{"formula": "aqueous cleavage of the Si-O bond of Si(OH)2-O in the ring Si(OH)2O(SiH2O)3 (a cluster model of SiO2) by HF2⁻", "case": "3 further explicit waters, etchant at 1 mol/L, associative path", "xc": "ωB97M-V/SMD//B3LYP-D4", "remark": "this method missed its lab check", "Eel(reactant complex) − Eel(separated reactants) [kJ mol⁻¹]": -52.8, "electronic energy of TS1 (Si–F bond formation) relative to the isolated reactants [kJ mol⁻¹]": -36.2, "ΔE_elec of the intermediate (adduct) vs. separated reactants [kJ mol⁻¹]": -52.2, "electronic energy of TS2 (Si-O bond cleavage and H transfer) relative to the separated reactants [kJ mol⁻¹]": -35.2, "product complex (PC) electronic energy relative to infinitely separated reactants [kJ mol⁻¹]": -64.3}
{"formula": "layered hexagonal GaN doped with 33.3 cat% Sc, held flat", "case": "clamped to the wurtzite phase's (0001) plane at -2% biaxial strain, one quasi-random Ga32Sc16N48 cell", "xc": "DFT-r2SCAN", "remark": "not checked against measurements", "a-axis length [Å]": 3.238, "cell length c [Å]": 5.131}
{"formula": "silanol-terminated SiO2(101) in the α-cristobalite structure, αOH = 4.9 OH/nm² (single silanols only)", "case": "reaction O-SiCl3* + NH3 → O-SiCl2(NH2)* + HCl (co-reactant's ligand exchange; following O-H* + SiCl4 → O-SiCl3* + HCl; the grafted Si is bonded to one O of the surface), 1.63 nm² cell", "xc": "ωB97M-V//r2SCAN+rVV10", "remark": "not checked against measurements", "reaction energy after desorption of the gaseous product, relative to the separated reactants [eV]": 0.05, "energy change from the separated reactants to the separated products, at the energetically preferred site found [eV]": -0.05, "ΔE_rxn from the separated reactants to the adsorbed products, prior to desorption [eV]": -0.42, "energy required to desorb the gaseous product [eV]": 0.47}
{"formula": "bare RuAl (110) substrate", "case": "surface Al atom (bonded to 6 Ru and 4 Al, and to Cl of the adsorbate; 0.1 Å below the adsorbate-free surface's top heavy atom; one of 2 alike) beside reacted InCl3 (split into ClIn (on Ru) and 2 × Cl (on Al and Ru)), coverage 1.00 per nm²", "xc": "r2SCAN ΔSCF on r2SCAN+rVV10 geometries", "remark": "its lab check passed, but had no case like this; other products may be lower", "Al 2p3/2 binding energy shift relative to the substrate peak [eV]": 0.66, "initial-state component of the Al 2p3/2 binding energy shift with respect to the substrate line [eV]": 0.79, "final-state component of the Al 2p3/2 CLS (referenced to the substrate line) [eV]": -0.13}
{"formula": "elementary step cyclo[C(C(CH)(CH3))CHCHC(CH3)CHCH]* -> cyclo[C(C(C)(CH3))CHCHC(CH3)CHCH]* + H* on the Ru(0001) surface", "xc": "rev-vdW-DF2", "remark": "this method missed its lab check", "activation barrier relative to the adsorbed reactant [eV]": 0.36}
{"formula": "a-InGaZnO4", "case": "Ga atom (bonded to 4 O at 1.82 to 1.92 Å), defect-free, quenched sample 3", "xc": "r2SCAN with semicore states", "remark": "such values missed their lab check; a learned potential made the glass", "NQCC C_Q for Ga-71 [MHz]": 26.9}
{"formula": "4H-SiC(0001), with one H on each top Si atom, after replacing 9.2 H per nm² by F", "case": "reaction H(surface) + HF(g) → F(surface) + H2(g), 0.98 nm² cell", "xc": "HSE06//r2SCAN+rVV10", "remark": "r2SCAN+rVV10 missed its lab check on metals; a rebuilt layer, which a real surface needn't reach; on the hexagonally stacked one of this polytype's two terraces", "average reaction energy from zero to this coverage [eV]": -1.13, "mean energy of reaction for raising the coverage from 6.1 per nm² to this value [eV]": -1.12}
{"formula": "Si2N2O (amorphous)", "case": "reaction Si-N + H2O → Si-OH + H-N of one molecule with one Si-N bond, at one 1.75 Å bond picked as typical, with the attacked Si bonded to 4 N, and the leaving N to 3 Si at angles of 109° and 121° to the bond, in the product", "xc": "r2SCAN+rVV10", "remark": "a learned potential made the glass; the attacked bond doesn't fully break", "distance of the departing nitrogen atom from the attacked silicon atom [Å]": 1.99, "Si(attacked)–O(molecule) distance [Å]": 1.64, "interatomic distance between the reacting molecule's O and the migrating H [Å]": 3.25, "distance d(N–H) between the leaving and transferred atoms [Å]": 1.03}
{"formula": "(100) 180° DW in polar Pca21-phase HfO2", "case": "with the tetragonal pattern kept and the polar layers shifted by half a cell, strained across the polar axis by -1.5% along a and 0% along b", "xc": "DFT-r2SCAN", "remark": "not checked against measurements", "domain wall formation energy (DWE) [mJ/m²]": 481.2, "Em of the whole wall for one step, with O retained in its cation tetrahedron [mJ/m²]": 9.7, "polarisation jump ΔP across the wall, oxygen not leaving its cation tetrahedron [μC cm⁻²]": 109.4}
{"formula": "bare Cu(111) surface", "case": "reaction HfCp(NMe2)3 → C11H22HfN3* + H* (by C-H scission; HfCp(NMe2)3 = (cyclopentadienyl)tris(dimethylamido)hafnium) at a full inhibitor layer of butyl(dimethylamino)dimethylsilane (bound by SiMe2(nBu)(NMe2) → SiC8H20N* + ½ H2; 1.3 per nm²), 1.48 nm² cell, gas at 10 Pa", "xc": "transition-state theory on rev-vdW-DF2//r2SCAN+rVV10", "remark": "not checked against measurements; a product has no bond to the surface, and might desorb; assumes that the H is carried off; with estimated vibrations", "log₁₀ of the net reaction rate per surface site (s⁻¹) at 150 °C, side reactions ignored": -7.8, "log₁₀ of the net reaction rate per surface site (s⁻¹) at 250 °C, side reactions ignored": -6.8, "log₁₀ of the net reaction rate per surface site (s⁻¹) at 350 °C, side reactions ignored": -6.1}
{"formula": "reaction Rh(EtCp)* + H* → Rh* + EtCpH* on Rh(111)", "case": "EtCpH: 1-ethylcyclopentadiene", "xc": "RPBE//rev-vdW-DF2", "remark": "the saddle is only one stage's, and another may be higher; DFT didn't follow the whole path", "activation barrier with respect to the separately adsorbed reactants [eV]": 1.76}
{"formula": "bare Mo(110) surface", "case": "full inhibitor layer of butanethiol (bound by BuSH → C4H9S* + ½ H2), 1.54 nm² cell, 5.9 molecules per nm²", "xc": "r2SCAN+rVV10", "remark": "this method missed its lab check on layers' densities and losses", "mean reaction energy per molecule [eV]": -2.71, "reaction energy of putting back the most weakly held molecule [eV]": -2.35}
{"formula": "gas-phase ion-pair formation e⁻ + Ga(OMe)2 → Ga(OMe)⁺ + OCH3⁻ + e⁻", "xc": "r2SCAN-D4//ωB97X-D3(BJ)", "remark": "not checked against measurements", "thermodynamic threshold energy at 0 K [eV]": 9.12}
{"formula": "SrAs3", "sg": "C2/m", "case": "r2SCAN structure, axes c < b < a", "xc": "PBEsol + Boltzmann transport with a constant mean free path", "remark": "the same calculation in r2SCAN missed its lab check; without dispersion, so weakly bound layers or chains may lie too far apart; the mean Hall coefficient's sign depends on the scattering that is assumed; so anisotropic that a polycrystal's value can lie far from the mean", "ordinary ⟨RH⟩ (295 K, B → 0, orientation average) [×10⁻¹⁰ m³/C]": -18.6}
{"formula": "Si-doped tetragonal HfO2 (P42/nmc) with 3.12% of the cation sites substituted", "case": "stress-free, one quasi-random Hf31SiO64 cell", "xc": "HSE06 on r2SCAN+rVV10 geometries", "remark": "not checked against measurements", "HOMO energy relative to the polar Pca2_1 phase, anion-aligned [eV]": -0.13, "ΔE_CBM vs polar Pca21 phase (anion alignment) [eV]": 0.11}
{"formula": "a-Si3N4 surface bearing 4.3 NH2 groups and 4.3 NH groups per nm²", "case": "HfCl4 adsorbed on a full inhibitor layer of acetylacetone (enol) (bound by Hacac + NH2* → C5H7O2* + NH3; 3.4 per nm²), 1.16 nm² cell", "xc": "HSE06-D3(BJ)//r2SCAN+rVV10", "remark": "not checked against measurements; one patch of a glass that a learned potential made; the slab has a lower form", "adsorption energy of the intact molecule, negative when bound [eV]": -1.48}
{"formula": "AgCa", "sg": "Cmcm", "case": "(001) top surface, current along [100], single crystal with fully diffuse surfaces", "xc": "r2SCAN + a Boltzmann size-effect model", "remark": "not checked against measurements; its bulk resistivity comes from a calculation that missed its lab check", "resistivity of a 5 nm wide square wire at 295 K [micro-ohm cm]": 37.9, "resistivity of a 10 nm wide square wire at 295 K [micro-ohm cm]": 26.6, "resistivity of a 20 nm wide square wire at 295 K [micro-ohm cm]": 20.7}
{"formula": "diamond cubic Si", "case": "complex of a monovacancy and hydrogen in an interstitial position, in its lowest form at each charge", "xc": "DD-r2SCAN", "relaxation volume for q = +1, EF at the VBM [Å3]": -3.1, "defect relaxation volume in charge state +1 at EF = E_CBM [Å3]": -5.8, "change in formation energy per unit tensile biaxial strain in the (001) plane for charge state +1 with the Fermi level at the valence band maximum [meV/%]": 24, "strain sensitivity of the defect formation energy under [110] uniaxial tensile stress, signed minimum over orientations (q = +1, Fermi level at VBM) [meV/%]": -40, "maximum strain derivative of the defect formation energy over orientations, uniaxial tension along [110], charge state +1, Fermi level at the VBM [meV/%]": 63}
{"formula": "Σ9 (110) twist grain boundary in bcc W", "xc": "DFT-r2SCAN", "remark": "not checked against measurements", "W_sep [J/m²]": 5.46}
{"formula": "the product complex of the gas-phase protolysis HfF4 + HI → HfF3I + HF", "case": "singlet", "xc": "PBE0-D3(BJ)//ωB97X-D3(BJ)", "remark": "not checked against measurements", "enthalpy at 298 K with respect to the infinitely separated reactants [kJ mol⁻¹]": -3.2}
{"formula": "α-Al2O3", "sg": "R-3c", "case": "tin on the aluminum site, charge 0, spin 1/2, about C3 symmetry, nucleus: O with 3 Al at 1.85 to 1.97 Å and 1 Sn at 2.21 Å, 2.21 Å from the atom with the most spin, mean of 3 alike", "xc": "DFT-HSE06", "remark": "this charge is never the stable one", "¹⁷O principal hyperfine coupling constant (smallest in magnitude) [MHz]": -26.0, "¹⁷O HFC principal value Aii (second largest in magnitude) [MHz]": -26.1, "largest-magnitude principal value of the ¹⁷O hyperfine tensor [MHz]": -42.4, "A_iso^core(¹⁷O) [MHz]": 3.85}
{"formula": "gaseous Si(SiH3)3", "case": "name: tris(silyl)silicon", "xc": "r2SCAN-D4//ωB97X-D3(BJ)", "adiabatic ionization energy [eV]": 7.40}
{"formula": "dissociation of adsorbed CH2OH into HCHO* and H* on Si-terminated TaSi2(10-12)", "xc": "optB88-vdW//rev-vdW-DF2", "remark": "not checked against measurements; the surface itself rearranges", "reaction energy with each species adsorbed separately [eV]": -0.68}
{"formula": "CH3O* → CH3* + O* on Ir(211)", "xc": "r2SCAN+rVV10//rev-vdW-DF2", "remark": "the same calculation in rev-vdW-DF2 missed its lab check", "activation barrier relative to the adsorbed reactant [eV]": 1.55}